PET-MAD-S 1.6 (machine-learned potential) run on cubic diamond (C), point defect Sb_C, 1 in every 54 substituted finished: substitution energy E_sub = 13.2 eV
rev-vdW-DF2 run on MoZrS4 (P-6m2), point defect As_S (next to 3 Mo), 1 in every 16 substituted (remark: doubtful: it includes the strain energy of another functional's geometry) finished: substitution energy E_sub = 1.6 eV
r2SCAN run on AlTaO4 (C2/m), point defect N_O (site 1 of 4), 1 in every 24 substituted (remark: doubtful: it includes the strain energy of another functional's geometry) finished: substitution energy E_sub = 5.2 eV
r2SCAN run on Ta4NbC5 (C2/m), point defect Ti_Ta (site 2 of 2), 1 in every 12 substituted finished: substitution energy E_sub = -1.0 eV
PBEsol run on SrGa2 (P6/mmm), point defect Ta_Sr, 1 in every 8 substituted (remark: doubtful) finished: substitution energy E_sub = 3.4 eV
LAK run on TaBGe2 (P3m1), point defect P_Ge (7-fold site), 1 in every 18 substituted (remark: doubtful: it includes the strain energy of another functional's geometry) finished: substitution energy E_sub = 0.0 eV
PBEsol+D3(BJ) run on Mg4SnSiO8 (F-43m), point defect Al_Mg, 1 in every 8 substituted (remark: doubtful: it includes the strain energy of another functional's geometry) finished: substitution energy E_sub = 1.1 eV
MACE-MPA-0 (machine-learned potential) run on ZrTiN2 (P4/mmm), Hf substituting for Ti, 1 in 8 finished: substitution energy E_sub = -0.5 eV
PBE run on TiMoAl6 (P4/mmm), point defect W_Ti, -1.2% biaxial strain in the (001) plane, 1/4 doping (remark: doubtful: it includes the strain energy of another functional's geometry) finished: substitution energy E_sub = 1.1 eV
SevenNet-0 (machine-learned potential) run on MoSSe (P-6m2), point defect Bi_Mo (next to 6 S), 1 in every 8 substituted (remark: doubtful: it includes the strain energy of another functional's geometry) finished: substitution energy E_sub = 4.0 eV
r2SCAN run on cubic antiperovskite Ca3PbO, point defect N_O, 1 in every 7 substituted finished: substitution energy E_sub = 3.8 eV
SevenNet-0 (machine-learned potential) run on RhCuAl2 (P4/mmm), Zn substituting for Al, 1 in 16 (remark: doubtful: it relaxed to a cell whose proportions differ from the given one's by over 8%) finished: substitution energy E_sub = 0.6 eV
PBEsol run on tetragonal SrHfO3 (I4/mcm), Ca substituting for Sr, 1 in 6 finished: substitution energy E_sub = 0.3 eV
MACE-MPA-0 (machine-learned potential) run on In2GaAl2P5 (Cm), point defect Si_P (site 3 of 5), 1 in every 15 substituted finished: substitution energy E_sub = 1.2 eV
rev-vdW-DF2 run on InGa3S4 (P3m1), point defect Sn_Ga (site 1 of 3), 1 in every 12 substituted (remark: doubtful: it includes the strain energy of another functional's geometry) finished: substitution energy E_sub = 1.7 eV
optB86b-vdW run on Ti2CSn MAX phase, point defect Ge_Sn, biaxially strained by +1.6% in the ordered crystal's own (0001) plane, 1 out of 8 (remark: doubtful: it includes the strain energy of another functional's geometry) finished: substitution energy E_sub = -0.2 eV